Computed values

TaMo7 in P4/mmm by GGA-PBEsol => electronic density of states near the Fermi level (within about 0.2 eV) 0.531 states/eV per atom
ordered In0.5AlGa0.5AsBi in Cm by WC (remark: doubtful: it includes the strain energy of another functional's geometry) => formation energy from the elements -0.09 eV/atom
Pd2CuGa in P4/mmm, -1.6% biaxial strain in the (001) plane by HSE (remark: doubtful) => mean Fermi speed 6.837 10⁵ m/s
Nb4Co3Ni3Ti2 in Pm by HSE => electronic density of states near the Fermi level (within about 0.4 eV) 0.790 states/eV per atom
MgGa2Te4 in Ama2 by HSE => calculated VBM–CBM gap 0.98 eV
Nb4GaC2Sb in P-6m2, at 3 GPa by LAK => calculated VBM–CBM gap 0.00 eV
K2MnGeF6 in R-3, +1% biaxial strain in the (0001) plane by r²SCAN => magnetic moment per atom 0.50 μB per atom
WV2C in Cmcm, +3% uniaxial strain along [100], other dimensions held by r²SCAN => electronic density of states near the Fermi level (within about 0.2 eV) 0.459 states/eV per atom, E(ε) − E(0) 14.57 meV atom⁻¹, uniaxial stress (tension positive) 13.51 GPa
CsICl6 in R-3, -4.5% biaxial strain in the (0001) plane, other dimensions held by GGA-PBEsol => strong-absorption onset (α = 10 μm⁻¹) 2.364 eV, power reflection coefficient at 589 nm 27.21 %, refractive index n (λ = 589 nm) 3.181, k at 589 nm 0.007, refractive index n (λ = 193 nm) 1.398, k at 193 nm 0.000
In4GaScN6 in Pmm2 by r²SCAN => unit-cell edge length a 3.462 Å, b-axis length 10.42 Å, lattice constant c 4.888 Å, ρ 6.197 g/cm^3, mean NN distance 2.074 Å
ordered Ba0.5Sr0.5GaF5 in C2 by HSE => formation energy from the elements -3.35 eV/atom
Ge7C in P-43m by MACE-MPA-0 (machine-learned potential) => empirically estimated Vickers hardness 4.381 GPa, isotropic aggregate VP 4.646 km s⁻¹, polycrystalline transverse sound velocity 2.313 km s⁻¹, elastic-constant Debye temperature TD 285.0 K